amorphous In-Zn-O with In:Zn = 1:3, Zn atom (bonded to 4 O; 3.48 Å from the defect) at interstitial H (charge -1; as H on metal; nearest metals Zn at 1.7 Å, Zn at 1.7 Å, Zn at 2.6 Å, Zn at 2.6 Å and Zn at 2.7 Å) / r²SCAN (remark: not checked against measurements; a learned potential made the glass; usually not the lowest form at this charge; without the cell's charged background, about 0.2 eV higher per unit of positive charge; with the core hole its sign may differ) / initial-state Zn 1s core-level binding energy shift relative to the Zn average in the defect-free film -0.18 eV / initial-state Zn 1s core-level binding energy shift relative to the same atom in the defect-free structure 0.00 eV
SiGe (F-43m) with B replacing 3.7% of the Ge atoms (8.7×10²⁰ cm⁻³), ordered alloy, periodic array of neutral dopants, at the undoped r2SCAN lattice / r²SCAN (remark: not checked against measurements) / average linear lattice strain if the cell were allowed to relax -0.605 % / lattice strain Δa/a0 normalised by the number of dopant atoms per unit volume -6.97 Å^3 / computed Eg(strained) − Eg(unstrained) for the dopant-induced lattice strain alone -0.028 eV